Simulation summary

Formula & Space group & System & Theory & Result \\
\hline
Y5Pt3 & P63/mcm & (10-11) surface, ending in half a plane of Y over Pt & r2SCAN & Y surface-atom displacement along the outward normal, referenced to the slab center -0.35 Å \\
Y2BiSb & R-3m & (10-14) surface, ending in Y2BiSb over Y2BiSb & r2SCAN+rVV10 & Y surface-atom displacement along the outward normal, referenced to the slab center -0.12 Å; Sb surface-atom displacement along the outward normal, referenced to the slab center 0.09 Å; Bi surface-atom displacement along the outward normal, referenced to the slab center 0.16 Å \\